PBEsol on r2SCAN+rVV10 geometries gives a slab model of the orthorhombic Pca21 ZrO2 (001) surface (free-standing, 6 cation layers) (polar axis c, 1×2 cell, with 2 × (OH⁻ added on the positive face and H⁺ added on the negative face), doped with 1 Zn for Zr and 1 O vacancy per 53 Å² cell, dopants in the outermost cation layer at the polarization's negative face) (remark: the same calculation in r2SCAN+rVV10 missed its lab check; the doped film is only metastable with the dopants in the middle; includes a rearrangement of a face with the dopants in the middle) a segregation energy from the film center, negative if favorable of -0.815 eV per Zn.